Simulation summary

Compound	Space group	Case	Functional	Remark	Result
reaction Cu(dmap)2* → Cu(CH3N(CH3)CH2CH(CH2)O)(dmap)* + H* on Al-terminated θ-CuAl2(001) precovered with 21.9 Cu per nm²	-	1.83 nm² cell, dmap: 1-dimethylamino-2-propoxide	rev-vdW-DF2	this method missed its lab check on clean surfaces' barriers; the layer has a lower arrangement that the search missed; the barrier may be far too high, as the path may not begin at the reactant's lowest pose; the surface itself rearranges; the layer rearranges into a lower form than its reference; the layer is metastable	apparent activation energy relative to the gas-phase reactant -2.26 eV
tetragonal Ti2N	P4_2/mnm	C_i defect, most stable site, C takes a site of N and pushes that atom out, C next to 6 Ti, host N displaced off the lattice sites, C taken from diamond	r2SCAN	not checked against measurements; the lowest interstitial has a host atom off its site, which may take a high barrier to reach; in the undisturbed crystal it would dissolve less, bind to vacancies much more strongly and perhaps move faster	E_sol (no ZPE) -0.58 eV
carbon impurity at the CSL Σ9 (114)[1-10] symmetric tilt boundary in fcc rhodium	-	most stable interstitial site, one solute atom per 1.23 nm²	r2SCAN	this method missed its lab check	energy change on moving the solute from an interstitial site in bulk Rh to the segregation site -0.56 eV
NiSi2(132) surface	-	fluorite structure, unreconstructed, terrace ending in a whole Si-Ni-Si layer, vicinal to (111), lowest-energy edge termination in PBEsol at midway chemical potentials, whose least coordinated atom is Si with 5 neighbours, stoichiometric	RPBE on rescaled PBEsol geometries	not checked against measurements	γ_surf 1.1 J m-2
clean Co(0001) surface	-	etch step CH3F(g) → CH3 (on 3 Co) + F (on 3 Co) (CH3F breaking its C-F bond), 0.84 nm² cell	r2SCAN+rVV10	-	q_TS(Co) of the reacting atom (Bader) 0.13 e; q_TS(C) of the reacting atom (Bader) 0.11 e; q_TS(F) of the reacting atom (Bader) -0.67 e
short-circuited CoAl(001)/wz-Al0.67Sc0.33N(0001)/CoAl(001) heterostructure with each electrode terminated by its Al plane	-	8 cation planes thick, ordered alloy with zigzag chains of the rarer cation, CsCl-type CoAl strained to fit the film, abrupt single-domain model	PBEsol with a finer k-mesh on r2SCAN+rVV10 geometries	the same calculation in HSE06 missed its lab check; sensitive to spin	Φ_n (P pointing away from the interface) 0.43 eV; electron Schottky barrier height with polarization pointing toward the interface 1.24 eV; hole SBH at the interface on the tail side of the polarization vector 2.46 eV; φ_Bp at the interface where P points from the film into the electrode 1.66 eV
step AlCl* + H* ⟶ HCl* + Al* on the mixed Al/Co-terminated CoAl(110) slab	-	-	RPBE//rev-vdW-DF2	no saddle was found on the path; the top lies below the separated reactants or products	energy of the highest point on the proposed path relative to the reactants adsorbed separately 2.50 eV
rs-MgO (16-f.u. supercell, 2 Mg replaced with Be)	-	one quasi-random cell, (001) film at 0% biaxial strain, space group Cm, pseudocubic axes a ≤ b, single domain at 0 K and fixed strain	PBEsol	not checked against measurements; r2SCAN+rVV10 misses the rise in permittivity seen in real (Be,Mg)O films	secant permittivity along the film normal between ±1 MV/cm 10.1; change in out-of-plane polarization from 0 to 1 MV/cm, for the stiffer sign of the field 0.80 μC cm⁻²; electrostatic energy density stored at 1 MV/cm in the dielectrically stiffer direction along the film normal 0.40 J/cm³
substrate-free ZrO2 film with a thickness of 12 cation layers, cut parallel to the (101) plane of the polar Pca21 crystal	-	polar axis c, bare, faces named by its polarization as cut	LDA on r2SCAN+rVV10 geometries	not checked against measurements; the film left that phase as it relaxed, and what it became depends on the search	surface excess energy per unit area relative to the parent crystal, averaged over both sides 1.946 J m-2; energy above the bulk monoclinic (P21/c) polymorph 415.4 meV per cation; vacuum level offset ΔE_vac (positive polar face minus negative polar face) 0.01 eV
SiMe3(NMe2) adsorbed on hydroxylated wurtzite ZnO(0001), with 5.6 bridging OH per nm²	-	coverage 0.92 per nm², intact	r2SCAN+rVV10	the slab has an unscreened polarization field; a bond of the surface opens	length of the shortest adsorbate-to-surface N-Zn bond 2.22 Å; largest Si-N bond length change upon adsorption 0.069 Å; largest C-N bond length change upon adsorption 0.041 Å; largest Si-C bond length change upon adsorption -0.015 Å
wurtzite AlN with Ca on 16.7% of the cation sites and Sn on 16.7% of the cation sites	-	stress-free, one quasi-random Al32Ca8Sn8N48 cell, single domain	r2SCAN	not checked against measurements	elastic stiffness constant C11 282 GPa; elastic stiffness constant C12 118 GPa; elastic stiffness constant C13 100 GPa; elastic stiffness constant C33 264 GPa; elastic stiffness constant C44 81 GPa
diamond cubic Si	Fd-3m	Bi_Si defect, charge +1, no free-carrier scattering	r2SCAN + T-matrix and Boltzmann transport	this method missed its lab check on dopants that give free carriers; rough, as it's largely extrapolated to long waves	lattice part of the thermal conductivity at 300 K with 1 × 10²¹ defects per cm³ 16.1 W m-1 K-1
Tl-doped Ge (Fd-3m, 3.12 at.% substitutional Tl, 1.4×10²¹ cm⁻³)	-	periodic dopants in charge state q = 0, undoped lattice parameters from r2SCAN, w/o SOC, CB edge taken as Ec(L)	r2SCAN	the same calculation in HSE06 missed its lab check	absorption-edge blueshift 0.727 eV; hole optical effective mass 0.315 m0; plasma energy E_p without background dielectric screening 2.45 eV
the aqueous reaction HF + SiH(SiH3)3 → SiF(SiH3)3 + H2	-	undissociated molecules at 1 mol/L in pure water, no explicit solvent	ωB97M-V/SMD//B3LYP-D4	checked against only a few measurements; the continuum hydrates HF too weakly	free energy of reaction ΔG_r (T = 25 °C) -65.8 kJ mol⁻¹; reaction energy (electronic, no ZPE or thermal corrections) -60.6 kJ mol⁻¹
cubic Nb	Im-3m	free-standing 1.52 nm diameter [100] nanowire, 33 atoms per repeat	r2SCAN	magnetic here, unlike the bulk, perhaps spuriously; functionals differ widely on its moments; its moments gain little, and may vanish with more k-points	N(E_F) 1.19 states/(eV atom)
elementary step Si2H6* → SiH3SiH2* + H* on Si-terminated MoSi2(10-11) (hexagonal phase)	-	-	harmonic transition-state theory on RPBE//rev-vdW-DF2	the saddle is mainly another motion than the bond's breaking; the reactant is unbound in this method, so this means little	decadic logarithm of the forward rate coefficient in s⁻¹ at 200 °C 7.8; decadic logarithm of the forward rate coefficient in s⁻¹ at 300 °C 8.5; decadic logarithm of the forward rate coefficient in s⁻¹ at 400 °C 9.0
step N2H4* + Br* → NH2NH* + HBr* on Mo(110) with a preadsorbed Br coverage of 5.3 nm⁻²	-	1.12 nm² cell	harmonic transition-state theory on RPBE//rev-vdW-DF2	the layer rearranges into a higher form than its reference, and a lower one may exist; a lower minimum lies just before the saddle	log10 of the site-normalized forward rate constant in s⁻¹ at unit coverages, 200 °C -3.9; log10 of the site-normalized forward rate constant in s⁻¹ at unit coverages, 300 °C -0.9; log10 of the site-normalized forward rate constant in s⁻¹ at unit coverages, 400 °C 1.3
O interstitial in an amorphous In-Ga mixed oxide (In:Ga = 1:5 by moles of metal)	-	at a site where it rests at charge 0 as a peroxide ion, with O bonded to Ga at 1.91 Å, Ga at 2.04 Å, and O bonded to Ga at 2.08 Å, Ga at 2.21 Å	r2SCAN	a learned potential made the glass; not checked against measurements, and a related check on crystals missed; the RPA puts such levels lower in energy; one site in one model; includes a lasting rearrangement of the glass	(2-/0) defect level below the bottom of the conduction band 0.99 eV
HfO2 in the polar orthorhombic phase (space group Pca2_1, No. 29) with uncompensated V_O on 1.56% of O sites	-	clamped to the polar phase's (111) plane at +2% biaxial strain, in its own lowest orientation, Hf32O63 cell	r2SCAN+rVV10	-	mean Hf charge state from Bader partitioning, positive for electron loss 2.70 e; mean O charge state from Bader partitioning, positive for electron loss -1.37 e
Mg in place of one Si atom 0.3 Å below the Ni/Si-terminated NiSi(111) surface	-	axes b < a < c	r2SCAN+rVV10 on rescaled rev-vdW-DF2 geometries	the same calculation in rev-vdW-DF2 missed its lab check on pure metals	substitution energy of Mg for Si relative to bulk Mg and bulk Si -0.10 eV; segregation energy E_seg with respect to the same type of site at a depth of 4.9 Å (negative if this site is favoured) -0.80 eV
dissociation of adsorbed SiF2 into adsorbed SiF and F on the Si/Ti-terminated Ti5Si3(0001) surface	-	-	optB88-vdW//rev-vdW-DF2	not checked against measurements; the program warned about an electronic state	reaction energy at infinite separation of the adsorbed species -0.61 eV
bare TiSi2 (001) substrate (C54 phase)	-	surface Ti atom (bonded to H and 8 Si; 0.1 Å below the adsorbate-free surface's top heavy atom) beside reacted HCl (split into Cl (on Ti) and H (on Si and Ti)), coverage 0.64 per nm²	RPBE ΔSCF on r2SCAN+rVV10 geometries	its lab check passed, but had no case like this; the thin slab distorts; the surface is metastable, as it has a lower form; includes a rearrangement of the slab; other products may be lower	E_B(Ti 2p3/2) − E_B(substrate Ti 2p3/2) 0.46 eV
hydrogenated amorphous silicon, with 10% H (modelled as H12Si108)	-	reaction Si-Si + H2O → Si-OH + H-Si of one molecule with one Si-Si bond, lowest found in a search over such bonds	PBE0-D3(BJ) on r2SCAN+rVV10 geometries	barely checked against measurements; a learned potential made the glass; some cells of the glass have a lower form; probably about 0.2 eV too low, to judge by coupled cluster on molecules	transition-state energy relative to the gas-phase molecule and pristine glass 0.49 eV
aqueous [MoO(NH3)(OH)3(H2O)] complex	-	distorted octahedral, doublet	ωB97M-V/SMD//B3LYP-D4 with no outer waters	-	atomic spin population of molybdenum 0.99